Computed values

At the r2SCAN level, RuIrCaSi₂ (space group I-4m2, tetragonal) shows a volume of 16.8 Å³/atom.

According to PET-OMat-S (machine-learned potential), Ba₂H₂BrCl₃ (space group Pm, monoclinic) has a volume of 26.9 Å³/atom.